First-principles data

phenacite (beryllium silicate) (temperature: 300) was studied in DFT-PBEsol, where its PBEsol phonon thermal conductivity in the c direction at room temperature from the Boltzmann transport equation equals 75.83 W m⁻¹ K⁻¹.